First-principles data

SevenNet-l3i5 (machine-learned potential) run on monoclinic VNi (space group P21/m), -0.8% uniaxial strain along [010] finished: lowest Γ-point phonon frequency excluding acoustic modes (imaginary reported as negative) = 102.0 cm-1
PBEsol run on rhombohedral CdMgSSe (space group R3m), -1.5% biaxial strain in the (0001) plane finished: lowest Γ-point phonon frequency excluding acoustic modes (imaginary reported as negative) = 29.34 cm-1
PBEsol run on MgRuSn (space group Pmmm) finished: lowest Γ-point phonon frequency excluding acoustic modes (imaginary reported as negative) = 130.9 cm-1
PBEsol run on trigonal Cd2ZnF6 (space group P-3m1) finished: lowest Γ-point phonon frequency excluding acoustic modes (imaginary reported as negative) = -157.4 cm-1, mean electronic dielectric constant ε∞ = 3.214, directionally averaged long-wavelength refractive index = 1.793, birefringence (ne − no) = 0.037
r2SCAN run on NaLiAg2HfS4 (space group P-42m), +2% biaxial strain in the (001) plane, other dimensions held finished: lowest Γ-point phonon frequency excluding acoustic modes (imaginary reported as negative) = 39.50 cm-1, mean electronic dielectric constant ε∞ = 3.986, directionally averaged long-wavelength refractive index = 1.996, birefringence (ne − no) = -0.182
PET-OMat-S (machine-learned potential) run on rhombohedral In7NAs6 (space group R3) finished: lowest Γ-point phonon frequency excluding acoustic modes (imaginary reported as negative) = 51.82 cm-1
PBEsol run on tetragonal CaHfPt2Sn (space group I-4m2), on the lattice of CaTiPt2Sn finished: lowest Γ-point phonon frequency excluding acoustic modes (imaginary reported as negative) = 87.99 cm-1
LDA run on trigonal Y2ZrN3 (space group P-3m1) finished: lowest Γ-point phonon frequency excluding acoustic modes (imaginary reported as negative) = 138.5 cm-1
PBEsol run on rhombohedral Ti2W3 (space group R-3m), +3% biaxial strain in the (0001) plane, other dimensions held finished: lowest Γ-point phonon frequency excluding acoustic modes (imaginary reported as negative) = 133.1 cm-1
rVV10 run on orthorhombic ZrMoS4 (space group Pmmn), +2.4% uniaxial strain along [100] finished: lowest Γ-point phonon frequency excluding acoustic modes (imaginary reported as negative) = 23.78 cm-1
PBEsol run on tetragonal Sr2CaAl (space group P4mm) finished: lowest Γ-point phonon frequency excluding acoustic modes (imaginary reported as negative) = 59.92 cm-1
SevenNet-0 (machine-learned potential) run on cubic ZrRuFePb (space group F-43m), on the lattice of ZrRuFeSn finished: lowest Γ-point phonon frequency excluding acoustic modes (imaginary reported as negative) = 88.44 cm-1
PET-OMat-S (machine-learned potential) run on monoclinic MgPb2SnS4 (space group P2/m), +2.4% uniaxial strain along [100] finished: lowest Γ-point phonon frequency excluding acoustic modes (imaginary reported as negative) = 12.61 cm-1
PBEsol run on monoclinic CaPb2TeO6 (space group C2/m) finished: lowest Γ-point phonon frequency excluding acoustic modes (imaginary reported as negative) = 24.40 cm-1, mean electronic dielectric constant ε∞ = 5.457, directionally averaged long-wavelength refractive index = 2.336
PET-MAD-S 1.6 (machine-learned potential) run on trigonal K2SnSTe2 (space group P3m1) finished: lowest Γ-point phonon frequency excluding acoustic modes (imaginary reported as negative) = 41.65 cm-1
PET-OMAD-S (machine-learned potential) run on tetragonal YAu5 (space group P4/mmm) finished: lowest Γ-point phonon frequency excluding acoustic modes (imaginary reported as negative) = 54.04 cm-1
PBEsol run on Pt7Pd (space group Fm-3m) finished: lowest Γ-point phonon frequency excluding acoustic modes (imaginary reported as negative) = 95.44 cm-1, dimensionless electron–phonon coupling λel-ph = 0.464, electron mean free path at 300 K = 5.782 nm
PBEsol run on orthorhombic SrSnO3 (space group Cmcm) finished: lowest Γ-point phonon frequency excluding acoustic modes (imaginary reported as negative) = 88.56 cm-1, mean electronic dielectric constant ε∞ = 4.373, directionally averaged long-wavelength refractive index = 2.091
PBEsol run on orthorhombic FePt3B2 (space group Fmm2), on the lattice of FeNi3B2 finished: lowest Γ-point phonon frequency excluding acoustic modes (imaginary reported as negative) = -107.6 cm-1
MACE-MPA-0 (machine-learned potential) run on Ta2GaC MAX phase finished: lowest Γ-point phonon frequency excluding acoustic modes (imaginary reported as negative) = 59.72 cm-1
PBEsol run on tetragonal CdCuOS (space group P4/nmm) finished: lowest Γ-point phonon frequency excluding acoustic modes (imaginary reported as negative) = 26.61 cm-1
HSE06 run on trigonal TiVN (space group P3m1) finished: lowest Γ-point phonon frequency excluding acoustic modes (imaginary reported as negative) = 195.3 cm-1
PBEsol run on Hf2ZrMoN4 (space group Pmmm) finished: lowest Γ-point phonon frequency excluding acoustic modes (imaginary reported as negative) = -93.71 cm-1
PBEsol run on orthorhombic CsBi2F7 (space group Cmmm), +1.5% uniaxial strain along [001], other dimensions held finished: lowest Γ-point phonon frequency excluding acoustic modes (imaginary reported as negative) = -53.10 cm-1
r2SCAN run on rhombohedral Be2Zn3Se5 (space group R3m) finished: lowest Γ-point phonon frequency excluding acoustic modes (imaginary reported as negative) = 42.59 cm-1, orientation-averaged phonon thermal conductivity at 300 K = 14.51 W/(m K), lattice contribution to the thermal conductivity normal to the c axis at 300 K = 16.37 W/(m K), direction-averaged lattice contribution to the thermal conductivity at 300 K with every element isotopically pure = 15.35 W/(m K)
PET-MAD-S 1.6 (machine-learned potential) run on tetragonal TiRhCu2 (space group P4/mmm) finished: lowest Γ-point phonon frequency excluding acoustic modes (imaginary reported as negative) = 145.4 cm-1
HSE06 run on rhombohedral MgHg2ZnS4 (space group R3m) finished: lowest Γ-point phonon frequency excluding acoustic modes (imaginary reported as negative) = 24.85 cm-1
LDA run on YZn2Ga2 (space group I4/mmm) finished: lowest Γ-point phonon frequency excluding acoustic modes (imaginary reported as negative) = 80.28 cm-1
PET-OMAD-S (machine-learned potential) run on tetragonal Hf3TiCN3 (space group P4mm) finished: lowest Γ-point phonon frequency excluding acoustic modes (imaginary reported as negative) = 103.9 cm-1
PBEsol run on orthorhombic Sr2IrPtIn4 (space group Amm2), on the lattice of Sr2CoIrIn4 finished: lowest Γ-point phonon frequency excluding acoustic modes (imaginary reported as negative) = 71.41 cm-1
PBEsol run on trigonal Na3In2GaO6 (space group P-31m) finished: lowest Γ-point phonon frequency excluding acoustic modes (imaginary reported as negative) = 80.26 cm-1, mean electronic dielectric constant ε∞ = 3.835, directionally averaged long-wavelength refractive index = 1.958, birefringence (ne − no) = -0.227
r2SCAN run on tetragonal HfAg5 (space group P4/mmm), +1% biaxial strain in the (001) plane finished: lowest Γ-point phonon frequency excluding acoustic modes (imaginary reported as negative) = 55.27 cm-1